* beta-niobium subnitride(10-10) (P-31m, No. 162), 18.2 Å slab: PBEsol average DOS within approximately ±0.2 eV of the Fermi level 0.570 states/eV per atom
* B20 PtAl(0 0 1) (P2_13, No. 198), 9.8 Å slab: r²SCAN+rVV10 average DOS within approximately ±0.2 eV of the Fermi level 0.280 states/eV per atom